| Formula | Symmetry | Case | Method | Remark | Result | measured |
|---|---|---|---|---|---|---|
| Zr₈C₇N | Fm3̄m | - | PET-OMAD-S (machine-learned potential) | - | heat of formation -1.10 eV atom⁻¹ | - |
| ordered Si₀.₅Ge₀.₅O₂ | P2₁ | - | DFT-r2SCAN | - | min. internuclear distance 1.602 Å | - |
| CoNiCu₂Al₆ | P3m1 | Li substituting for Cu (next to 8 Al and 3 Co), sublattice concentration 1/6 | r2SCAN+SOC | - | average DOS within approximately ±0.4 eV of the Fermi level 0.227 states/eV per atom | - |
| ThRhGa | P6̄2m | Zr substituting for Th, 16.7% Zr substitution | r2SCAN+SOC | - | average DOS within approximately ±0.4 eV of the Fermi level 0.624 states/eV per atom | - |
| InGaSb2 | P3m1 | (11-20) surface, 4.5 Å film | DFT-PBEsol | - | electron affinity χ 3.81 eV | - |
| Ta2NbC3 | P-3m1 | - | DFT-PBEsol | - | average DOS within approximately ±0.2 eV of the Fermi level 0.303 states/eV per atom; isotropic shear modulus μ (Hill approximation) 221.6 GPa; Young's modulus E in the Hill approximation 545.1 GPa; C11 617.6 GPa; C12 174.2 GPa; C13 218.7 GPa | - |
| (112̄0) ordered Ge₀.₂₅Si₀.₇₅ surface | P3m1 | 5.8 Å layer with hydrogen surface passivation | DFT-PBEsol | - | theoretical bandgap energy 2.07 eV | - |
| Na₂TeO | P31m | N substituting for O (next to 3 Na and 1 Te), 11.1% N substitution | PBEsol0 | doubtful: the k-points may have missed a band edge, or a crossing of bands | theoretical maximum gap around the Fermi energy 2.320 eV; theoretical electronic gap between occupied and empty levels 2.320 eV | - |
| (101) RhPb₂ surface | I4/mcm | 6.7 Å slab | DFT-PBE | - | average DOS within approximately ±0.2 eV of the Fermi level 0.607 states/eV per atom | - |
| BiSb3Se6 | Cm | sheet, 2 layers | HSE06@PBE | - | electron affinity χ 4.80 eV | - |
| ordered InTe₀.₁₂₅S₀.₁₂₅Se₀.₇₅ | Cm | Zn substituting for In (site 4 of 8), 6.25% Zn substitution | r2SCAN+D3(BJ) | - | theoretical maximum gap around the Fermi energy 0.588 eV; theoretical electronic gap between occupied and empty levels 0.000 eV | - |
| gallium monosulfide | R3̄m | 2D sheet, 1L nanosheet | HSE06@PBE | - | electron affinity χ 3.33 eV | - |
| ordered Hf₀.₇₅Ti₀.₂₅S₂ | P2/m | 2D sheet, 1L nanosheet | PET-MAD-S 1.6+D3(BJ) (machine-learned potential) | - | energy of cleavage 0.37 J m⁻² | - |
| PdTaNbS₆ | Cm | neutral native Nb interstitial, 27-atom simulation cell, with respect to the elemental phases | PBE+D3(BJ) | - | E_form -0.86 eV | - |
| In₂PBr | Pmn2₁ | - | PET-OMat-S+D3(BJ) (machine-learned potential) | - | lowest Γ-point phonon frequency excluding acoustic modes (imaginary reported as negative) 36.06 1/cm | - |
| Ti3WCN | Imm2 | neutral H interstitial, 30-atom cell | BLYP | - | average DOS within approximately ±0.4 eV of the Fermi level 0.552 states/eV per atom | - |
| (100) Fe₃Co₂Ni surface | Cmmm | 3.9 Å slab | MACE-MPA-0 (machine-learned potential) | - | γ_surf 2.07 J m⁻² | - |
| elemental iron | Fm3̄m | - | WC | doubtful | average DOS within approximately ±0.2 eV of the Fermi level 1.645 states/eV per atom; Fermi velocity averaged over the Fermi surface 3.699 10⁵ m/s | - |
| (001) CaMgO₄ surface | P2₁/c | 7.8 Å slab | DFT-PBE | doubtful: it includes the strain energy of another functional's geometry | γ_surf 0.62 J m⁻² | - |
| ordered Si₀.₅Ge₀.₅ | Pmma | - | vdW-DF2 | - | theoretical minimum direct energy gap 0.771 eV | - |
| tungsten tetraboride | Immm | neutral B vacancy, in-plane strain: +1.5% biaxial, plane: (001), cell size: 40 atoms, μ_W at the W-rich limit | r2SCAN+SOC | doubtful: it includes the strain energy of another functional's geometry | E_form 2.21 eV | - |
| silicon monophosphide | - | neutral Si antisite on the P site (site 3 of 3) in a sheet, 36-atom host supercell | DFT-r2SCAN | doubtful | electron affinity χ 4.92 eV | - |
| AgAl₃ | Cmmm | Pd substituting for Ag, sublattice concentration 1/8 | r2SCAN+rVV10 | - | average DOS within approximately ±0.4 eV of the Fermi level 0.351 states/eV per atom | - |
| Cd3Zn2S5 | Cm | (010) surface, 4.0 Å film | DFT-PBE | - | γ_surf 0.28 J m⁻² | - |
| (100) tetragonal zirconium(IV) oxide surface | - | 3.6 Å slab | DFT-PBE | - | electron affinity χ 2.65 eV | ZrO2 (phase not stated): electron affinity 2.07 eV |
| (010) GaAl₂P₂As surface | Imm2 | 7.8 Å slab | r2SCAN+D3(BJ) | - | γ_surf 1.07 J m⁻² | - |
| ordered AlSe₀.₅S₀.₅ | - | As substituting for Se in a sheet, sublattice concentration 1/9 | DFT (LDA) | - | ionization energy 5.66 eV | - |
| ordered In₀.₂₅Ga₀.₇₅P | R3m | Hg substituting for Ga (site 3 of 3), +3% biaxial strain in the (0001) plane (cubic {111}), 1 in 12 substituted | LAK | - | theoretical maximum gap around the Fermi energy 1.287 eV; theoretical electronic gap between occupied and empty levels 0.000 eV | - |
| Ag | R-3m | - | DFT-PBE | - | lattice parameter a 2.913 Å; unit cell dimension c 21.84 Å; density 10.04 g/cm^3; average nearest-neighbor distance ⟨d_NN⟩ 2.913 Å; min. internuclear distance 2.913 Å | Ag (cubic close-packed, Fm-3m): density 10.5 g/cm³ |
| (112̄0) BiYO₃ surface | P3m1 | 3.8 Å slab | DFT-PBE | - | electron affinity χ 2.09 eV | - |
| Nb₂SeS₃Br₄ | Cm | 2D sheet, 3-layer slab | HSE06@PBE | - | electron affinity χ 3.68 eV | - |
| TiSi | Cmmm | (010) surface, 8.3 Å film | DFT-PBEsol | - | γ_surf 1.38 J m⁻² | - |